Simulation summary

SiCl₂OCH(CH₃)₂* → CH₃CH(CH₃)O* + SiCl₂* on Si-terminated C54-TiSi₂(111) was studied in harmonic transition-state theory on optB88-vdW//rev-vdW-DF2 (remark: the same calculation in rev-vdW-DF2 missed its lab check on barriers), where its decadic logarithm of the forward rate coefficient in s⁻¹ at 200 °C equals 6.1, its decadic logarithm of the forward rate coefficient in s⁻¹ at 300 °C equals 7.4, its decadic logarithm of the forward rate coefficient in s⁻¹ at 400 °C equals 8.3 and its log10 of the reverse reaction rate per site in s⁻¹ at unit coverages and 300 °C equals 10.9.

the oxidation of the Si–H bond in the SiGe cluster model Si(GeH₃)(SiH₃)(OH)–H by H₂O₂ in aqueous solution (3 further explicit waters, etchant at 1 mol/L, a second alternative to the lowest path found, one-step oxidation) was studied in r2SCAN-D4/SMD//B3LYP-D4 (remark: this method missed its lab check), where its ΔG‡(25 °C, largest rise from reactants or any earlier minimum) equals 83.1 kJ mol⁻¹.